With a mean-field microkinetic model on r2SCAN+rVV10//rev-vdW-DF2 (worse than guessing on published processes), we obtain for thermal ALD of NiSi2 on Si-terminated NiSi2(111) from NiCp2, then Si2H6 (doses: 10 Pa for 2 s then 100 Pa for 10 s, with 5 s purges) (remark: this model missed its lab check; growth from the precursor alone may be false; the model has no sink for the precursor's carbon, so any that stays limits growth; self-limited growth, off the film's composition) a net Ni growth per cycle (100 °C) of 4.0 atoms/nm² and a net Si growth per cycle (100 °C) of 4.0 atoms/nm².
Calculations on the NiCl₂/SiH₃CH₃ thermal ALD process for Ni₂Si on Ni-terminated δ-Ni₂Si(100) (indexed with b < a < c) (doses: 10 Pa for 2 s then 100 Pa for 10 s, with 5 s purges) with a mean-field microkinetic model on optB88-vdW//rev-vdW-DF2 (worse than guessing on published processes) (remark: this model missed its lab check; growth from the precursor alone may be false; some by-products' volatility is assumed; saturation is unsure, as dense layers rebuild the surface; unlimited, CVD-like growth from an endless supply of gas, off the film's composition, with solid C favoured; the amount may depend on the film's assumed reach) yield a net Ni growth per cycle (300 °C) of 46 atoms/nm², a net Si growth per cycle (300 °C) of 92 atoms/nm², a net Ni growth per cycle (400 °C) of 46 atoms/nm² and a net Si growth per cycle (400 °C) of 92 atoms/nm².
Calculations on thermal ALD of NiSi on Ni/Si-terminated NiSi(111) from Ni(CO)4, then SiHCl3, then H2 (doses: 10 Pa for 2 s then 100 Pa for 10 s then 100 Pa for 10 s, with 5 s purges) with a mean-field microkinetic model on RPBE//rev-vdW-DF2 (worse than guessing on published processes) (remark: this model missed its lab check; growth from the precursor alone may be false; the model has no sink for the precursor's carbon, so any that stays limits growth; no growth of NiSi; that may be false, as this functional puts deposition too far uphill) yield a net Ni growth per cycle (400 °C) of 0.00 atoms/nm² and a net Si growth per cycle (400 °C) of 0.00 atoms/nm².